Calculated properties

formula & case & method & remark & result \\
\hline
α-cristobalite SiO$_2$(101) with a single-silanol density of 4.9 nm⁻² & band of the symmetric C-H stretch of CH3 bonded to O (one mode per cell) at the reacting site after the step O-H* + SiMe3(OMe) → O-SiMe2(OMe)* + CH4, 1.6 nm² cell & r²SCAN+rVV10 & not checked against measurements; the product may have lower forms & surface-normal component of the infrared intensity per cell 19 km/mol \\
adsorbate-free Ru(0001) & band of the C-H stretch of CH3 bonded to N (the highest in wavenumber of 7 such; 2 modes per cell) at the reacting site after the step Ta(NMe2)5 → Ta(NMe2)4* + NMe2*, 1.0 nm² cell & PBEsol & not checked against measurements; another conformer than in r2SCAN+rVV10; the product may have lower forms & surface-normal component of the infrared intensity per cell 1.0 km/mol \\
amorphous Si$_3$N$_4$ surface carrying 4.3 × 10¹⁴ NH$_2$/cm² and 4.3 × 10¹⁴ NH/cm² & band of the scissor of NH2 bonded to Si (4 modes per cell) at the reacting site before the step N-H* + SiMe3(NMe2) → N-SiMe3* + HNMe2, 1.2 nm² cell & r²SCAN+rVV10 & not checked against measurements; one small patch, and a learned potential made the glass & surface-normal component of the infrared intensity per cell 97 km/mol \\
clean p(2×2)-reconstructed Ge(100) surface with asymmetric dimers & band of the umbrella of CH3 bonded to N (mixed with the antisymmetric deformation of CH3 bonded to N; 8 modes per cell) at the reacting site after the step Hf(NMe2)4 → Hf(NMe2)3* + NMe2*, 1.3 nm² cell & rev-vdW-DF2 & not checked against measurements; the product may have lower forms & surface-normal component of the infrared intensity per cell 2.5 km/mol \\
adsorbate-free Cu(111) & band of the rock of CH3 bonded to Si (mixed with the antisymmetric Si-C stretch of CH3 bonded to Si; the 2nd highest in wavenumber of 3 such; 2 modes per cell) at the reacting site after the step SiMe3(NMe2) → SiMe3* + NMe2*, 0.9 nm² cell & PBEsol & not checked against measurements; the product may have lower forms & surface-normal component of the infrared intensity per cell 0.1 km/mol \\
hydroxylated ($\bar{1}$11) surface of monoclinic ZrO$_2$ with 4.5 bridging OH groups per nm² & band of the Zr-O stretch of OH bonded to Hf and Zr (one mode per cell) at the reacting site after the step O-HfCl3* + H2O → O-HfCl2(OH)* + HCl (earlier: HfCl4 binds at O-H and loses Cl as HCl), 1.3 nm² cell & r²SCAN+rVV10 & not checked against measurements; the product may have lower forms; less sure, as it couples to atoms that were held & surface-normal component of the infrared intensity per cell 11 km/mol \\
OH-terminated amorphous InGaZnO$_4$ (6.9 OH nm⁻²) & band of the rock of SiH2 bonded to N and O (one mode per cell) at the reacting site before the step O-SiH2(NEt2)* + H2O → O-SiH2(OH)* + HNEt2 (earlier: SiH2(NEt2)2 binds at O-H and loses NEt2 as HNEt2), 1.2 nm² cell & r²SCAN+rVV10 & not checked against measurements; one small patch, and a learned potential made the glass & surface-normal component of the infrared intensity per cell 8.2 km/mol \\
clean Si(111)-2 × 2 bearing adatoms & band of the symmetric Ge-H stretch of GeH3 bonded to Si (2 modes per cell) at the reacting site after the step Ge2H6(g) → GeH3* + GeH3* (at an adatom and the nearest rest atom (bare Si and bare Si)), 1.5 nm² cell & r²SCAN+rVV10 & not checked against measurements; the product may have lower forms & surface-normal component of the infrared intensity per cell 82 km/mol \\
hydroxylated α-Al$_2$O$_3$(0001) surface with 15.3 bridging OH groups per nm² & band of the antisymmetric deformation of CH3 bonded to Al (4 modes per cell) at the reacting site after the step O-SiMe3* + AlMe3 → O-AlMe2* + SiMe4 (earlier: SiMe3(NMe2) binds at O-H and loses NMe2 as HNMe2), 1.4 nm² cell & r²SCAN+rVV10 & not checked against measurements; the product may have lower forms & surface-normal component of the infrared intensity per cell 4.4 km/mol \\
(111) surface of MgO, hydroxylated with 13.1 bridging OH per nm² & band of the O-H stretch of hydrogen-bonded OH bonded to three Mg (3 modes per cell) at the reacting site after the step O-H* + HfCl4 → O-HfCl3* + HCl, 0.9 nm² cell & PBEsol & not checked against measurements; the product may have lower forms; rough, from few k-points & in-plane IR intensity per cell (x + y) 840 km/mol \\
clean Si0.5Ge0.5(001)-2×1 & band of the antisymmetric deformation of GeH3 bonded to Si (2 modes per cell) at the reacting site after the step GeH4(g) → GeH3* + H* (at the two atoms of one dimer (bare Si and bare Si)), 2.5 nm² cell & r²SCAN+rVV10 & not checked against measurements; the product may have lower forms & surface-normal component of the infrared intensity per cell 2.1 km/mol \\
adsorbate-free Rh(111) & band of the antisymmetric C-H stretch of CH3 bonded to N (2 modes per cell) at the reacting site before the step NMe2* + H* → HNMe2 (earlier: HNMe2 dissociates at a bond to H), 1.0 nm² cell & r²SCAN+rVV10 & not checked against measurements & surface-normal component of the infrared intensity per cell 0.0 km/mol \\
adsorbate-free Mo(110) & band of the skeletal bend at CH bonded to two C and three Mo (the 5th highest in wavenumber of 5 such; one mode per cell) at the reacting site after the step Pt(MeCp)Me3 → Pt(MeCp)Me2* + Me*, 1.1 nm² cell & rev-vdW-DF2 & not checked against measurements; other bonds also changed, which the equation doesn't show; the product may have lower forms & surface-normal component of the infrared intensity per cell 0.0 km/mol \\
hydroxylated monoclinic HfO2(-111), with 2.3 terminal OH and 2.3 bridging OH per nm² & band of the Hf-O stretch of OH bonded to two Hf (mixed with the bend of OH bonded to two Hf; 2 modes per cell) at the reacting site after the step O-H* + TaCl5 → O-TaCl4* + HCl, 1.3 nm² cell & rev-vdW-DF2 & not checked against measurements; the product may have lower forms; less sure, as it couples to atoms that were held & surface-normal component of the infrared intensity per cell 26 km/mol \\
clean (010) surface of the β polymorph of Ga$_2$O$_3$ & band of the Mo-O stretch of O bonded to Mo (one mode per cell) at the reacting site after the step MoO2Cl2 → MoO2Cl* + Cl*, 1.4 nm² cell & PBEsol & not checked against measurements; other bonds also changed, which the equation doesn't show; the product may have lower forms & surface-normal component of the infrared intensity per cell 56 km/mol \\
AlN(10$\bar{1}$0) (bare) & band of the antisymmetric Al-N stretch of N bonded to three Al and Hf (the 2nd highest in wavenumber of 3 such; one mode per cell) at the reacting site after the step Hf(NMe2)4 → Hf(NMe2)3* + NMe2*, 0.9 nm² cell & rev-vdW-DF2 & not checked against measurements; the product may have lower forms & surface-normal component of the infrared intensity per cell 26 km/mol \\